Simulation summary

hydroxylated (-111)-oriented monoclinic HfO2 surface with 2.3 × 10¹⁴ terminal and 2.3 × 10¹⁴ bridging OH per cm², band of the Hf-O stretch of O bonded to Hf and Si (mixed with the skeletal bend at Si bonded to two C, N and O; one mode per cell) at the reacting site after the step O-H* + SiMe2(NMe2)2 → O-SiMe2(NMe2)* + HNMe2, cell area 1.3 nm² by rev-vdW-DF2 (remark: the product may have lower forms) → average length of the bonds undergoing the stretching vibration 2.053 Å
low-cristobalite SiO2 (101) facet terminated by single silanols at 4.9/nm², O atom (in CH5O3Si; bonded to 2 O) of the adsorbed product of the step O-SiH2Me* + O3 → O-SiHMe(OOOH)* (earlier: SiH3Me binds at O-H and loses H as H2), coverage 0.61 × 10¹⁴ cm⁻² by HSE06 ΔSCF on r²SCAN+rVV10 geometries (remark: its lab check passed, but had no case like this; the product may have lower forms; less sure, as electrons probably drifted into a level that the hole pulls down) → binding energy E_b of the oxygen 1s level with respect to the vacuum level of the surface without adsorbates (calibrated to one measured line) 540.95 eV, XPS chemical shift of O 1s from the substrate component 3.00 eV